First-principles data

DFT-PBE predicts that HfZrN2 [C2/m] (remark: without LO-TO splitting) has a top optical phonon of 628 cm⁻¹.
PET-MAD-S 1.6 (machine-learned potential) gives In2CTe [R3m] (remark: without LO-TO splitting) a top optical phonon of 531 cm⁻¹.
PET-MAD-S 1.6 (machine-learned potential) gives Zr3CN2 [Immm] (remark: without LO-TO splitting) a top optical phonon of 551 cm⁻¹.
PBE+D3(BJ) gives Sb2S2BrI [Pmn21] (remark: without LO-TO splitting) a top optical phonon of 313 cm⁻¹.
SevenNet-0 (machine-learned potential) gives AlMnVB2 [Amm2] (remark: without LO-TO splitting) a top optical phonon of 776 cm⁻¹.
PET-OMat-S (machine-learned potential) gives Co2Rh [P-3m1] (remark: without LO-TO splitting) a top optical phonon of 269 cm⁻¹.
MACE-MPA-0 (machine-learned potential) predicts that TiWO4 [I-4m2] (remark: doubtful: it relaxed to a cell whose proportions differ from the given one's by over 8%; without LO-TO splitting) has a top optical phonon of 457 cm⁻¹.
PET-OMat-S (machine-learned potential) predicts that FeCo4 [C2/m] (remark: without LO-TO splitting) has a top optical phonon of 265 cm⁻¹.
MACE-MPA-0 (machine-learned potential) gives Zn2Mg5O7 [C2/m] (remark: without LO-TO splitting) a top optical phonon of 546 cm⁻¹.
SevenNet-l3i5 (machine-learned potential) predicts that AlGaSb2 [Pmc21] (remark: without LO-TO splitting) has a top optical phonon of 260 cm⁻¹.
DFT-PBEsol gives CrTiN2 [P4/mmm] (remark: without LO-TO splitting) a top optical phonon of 549 cm⁻¹.
SevenNet-l3i5 (machine-learned potential) predicts that NbHfC2 [P-6m2] (remark: without LO-TO splitting) has a top optical phonon of 741 cm⁻¹.
DFT-PBE predicts that CuGaAsCl [Cc] (remark: without LO-TO splitting) has a top optical phonon of 283 cm⁻¹.
MACE-MPA-0+D3(BJ) (machine-learned potential) predicts that MoW2Si6 [C222] (remark: without LO-TO splitting) has a top optical phonon of 453 cm⁻¹.
rev-vdW-DF2 gives TaHfTe4 [P2/m] (remark: without LO-TO splitting) a top optical phonon of 191 cm⁻¹.
DFT-PBE predicts that NiRuSi4 [P4/mmm] (remark: without LO-TO splitting) has a top optical phonon of 377 cm⁻¹.
PET-OMAD-S+D3(BJ) (machine-learned potential) gives Sn3SSe5 [Cm] (remark: without LO-TO splitting) a top optical phonon of 279 cm⁻¹.
DFT (LDA) gives RuVO4 [P21/c] (remark: without LO-TO splitting) a top optical phonon of 646 cm⁻¹.
SevenNet-l3i5 (machine-learned potential) predicts that Pt3Se2Te4 [Cm] (remark: without LO-TO splitting) has a top optical phonon of 169 cm⁻¹.
MACE-MPA-0 (machine-learned potential) gives NiCoFe2 [P4/mmm] (remark: without LO-TO splitting) a top optical phonon of 248 cm⁻¹.
RPBE predicts that AgCo [P-6m2] (remark: without LO-TO splitting) has a top optical phonon of 209 cm⁻¹.
DFT-PBE predicts that Bi4PO4Cl [C2/m] (remark: without LO-TO splitting) has a top optical phonon of 465 cm⁻¹.
DFT-PBEsol predicts that InZnScO4 [R3m] (remark: without LO-TO splitting) has a top optical phonon of 626 cm⁻¹.
AM05 gives Zn5S2Se2Te [I-4m2] (remark: without LO-TO splitting) a top optical phonon of 309 cm⁻¹.